Computed values

| Formula | Symmetry | System | Theory | Solution energy of Rh on the Hf site [eV] | Hf-site substitutional solution enthalpy of Rh at solute saturation [eV] | Misfit volume of substitutional rhodium on the hafnium sublattice [Å³] |
|---|---|---|---|---|---|---|
| Hf5ScN4 | C2/m, No. 12 | dilute Rh solute | r²SCAN | 1.48 | 3.40 | -4.8 |